Simulation summary

r2SCAN predicts that In3MgLaSr3 (space group R3m, #160) has a calculated E_gap of 0.00 eV.
r2SCAN gives Pd3RhHf4 (space group Pm, #6) a unit-cell parameter a of 5.409 Å, a cell parameter along the b axis of 4.402 Å and a unit-cell edge length c of 6.142 Å.
r2SCAN+D3(BJ)-ATM predicts that a neutral Nb vacancy (site 6 of 7) in Nb13W3 (space group Amm2) (32-atom cell, Nb-rich) (remark: doubtful: it includes the strain energy of another functional's geometry) has a formation enthalpy of 3.23 eV.
r2SCAN predicts that W5Ta2 (space group R-3m, #166) has a D(E) averaged from about 0.2 eV below to about 0.2 eV above EF of 0.360 states/eV per atom.
LDA predicts that LaNa2SbTe4 (space group P2/m, #10) (remark: doubtful) has a CBM effective mass of 0.22 m₀.
LAK predicts that Cl substituting for Se in SnSSe (space group P63mc) (25% Cl) has a calculated highest occupied to lowest unoccupied eigenvalue gap of 0.000 eV.
MACE-MPA-0 (machine-learned potential) gives Rh3Sn (space group P63/mmc) an average volume per atom of 15.4 Å³/atom.
r2SCAN gives Ta2Ti4C5(110) (space group C2/m, #12) (d_slab = 8.8 Å) a surface energy of 3.11 J/m2.